First-principles data

formula  symmetry  system  functional  remark  result
Hf4NbMoC6  Amm2  -  HSE  -  near-Fermi-level density of states (DOS, window half-width ≈ 0.4 eV) 0.351 states/eV per atom
orthorhombic LuAu$_{3}$  Pmmn  -  HSE  -  calculated E$_{gap}$ 0.0 eV
HfTa2MoC4  C2/m  (010) surface, 6.3 Å film  WC  -  near-Fermi-level density of states (DOS, window half-width ≈ 0.2 eV) 0.393 states/eV per atom
orthorhombic MnFe$_{3}$Co$_{4}$Ni$_{8}$  Pmm2  -  LDA  doubtful: it includes the strain energy of another functional's geometry  formation energy 0.0 eV atom⁻¹
monoclinic CaTa$_{2}$O$_{6}$  C2/m  neutral $\mathrm{Va_{Ta}}$ defect, 36-atom cell, μ$_{i}$ = μ$_{i}$(pure element)  GGA-PBEsol  -  E$_{f}$ 13.5 eV
rhombohedral CBiO$_{3}$  R$\bar{3}$m  free-standing 2D crystal, 1 ML  rVV10  -  cleavage energy 0.5 J/m²
BeZnS2  Pmn21  (010) surface, 14.5 Å film  r²SCAN  -  ionization potential 6.2 eV
trigonal Fe$_{2}$Ni$_{7}$  P$\bar{3}$1m  (0001) slab, 12.0-Å-thick slab  GGA-PBEsol  -  vacuum work function 5.1 eV
tetragonal Ca$_{6}$ZnGa  I4/mmm  (100) slab, 5.2-Å-thick slab  HSE  -  near-Fermi-level density of states (DOS, window half-width ≈ 0.2 eV) 0.576 states/eV per atom
cubic V$_{3}$Mo  Fm$\bar{3}$m  (110) slab, 4.2-Å-thick slab  r²SCAN  -  E$_{surf}$ 2.8 J/m²
orthorhombic NbCuSn  Pnma  (010) slab, 5.8-Å-thick slab  r²SCAN  -  near-Fermi-level density of states (DOS, window half-width ≈ 0.2 eV) 0.551 states/eV per atom
rhombohedral Ba$_{2}$BiTaO$_{6}$  R$\bar{3}$  $\mathrm{Zr_{Ba}}$ defect, 1/6 substitution  r²SCAN  -  ΔE$_{sub}$ 1.5 eV
monoclinic Ca$_{2}$Ag$_{3}$AuSi$_{2}$S$_{8}$  P2  -  PET-OMAD-S (machine-learned potential)  -  maximum zone-centre phonon frequency ω$_{max}$ of the modelled cell 531.0 cm^-1
trigonal Mg$_{4}$Au$_{2}$Ag$_{3}$  P$\bar{3}$m1  $\mathrm{Hg_{Ag}}$ defect (14-fold site), 1/12 substitution  MS0  doubtful  near-Fermi-level density of states (DOS, window half-width ≈ 0.4 eV) 0.256 states/eV per atom
tetragonal LaRhNiSi$_{2}$  P4/nmm  (100) slab, 6.1-Å-thick slab  HSE  -  calculated E$_{gap}$ 0.0 eV
orthorhombic Pt$_{2}$B  Fddd  (010) slab, 4.3-Å-thick slab  HSE  -  vacuum work function 5.7 eV
hexagonal Zr$_{3}$FeAl$_{3}$Si$_{2}$  P$\bar{6}$2m  (10$\bar{1}$0) slab, 22.8-Å-thick slab  vdW-DF3-opt2  -  near-Fermi-level density of states (DOS, window half-width ≈ 0.2 eV) 0.576 states/eV per atom
TaWS3Se  P1  Nb substituting for Ta (next to 6 S), 1 in 4  rVV10  -  near-Fermi-level density of states (DOS, window half-width ≈ 0.4 eV) 0.499 states/eV per atom
monoclinic Pb$_{3}$GeSe$_{4}$  Pm  -  rVV10  -  formation energy -0.3 eV atom⁻¹
rhombohedral ScGeSbSe$_{4}$  R3m  neutral $\mathrm{Va_{Se}}$ defect (next to 3 Sc), 28-atom cell, μ$_{i}$ = μ$_{i}$(pure element)  rev-vdW-DF2  -  E$_{f}$ 3.8 eV
tetragonal ZrMnGe  I4/mmm  -  HSE  -  net magnetization 1.3 μB/atom
rhombohedral MnSe  R$\bar{3}$m  -  GGA-PBEsol  not the ground state  a 3.727 Å; lattice constant c 26.27 Å
tetragonal Ni$_{2}$Si$_{3}$  P$\bar{4}$c2  -  GGA-PBEsol  -  near-Fermi-level density of states (DOS, window half-width ≈ 0.4 eV) 0.388 states/eV per atom
Rh5CoAl4  -  (110) film, about 8 Å thick  HSE  -  calculated E$_{gap}$ 0.0 eV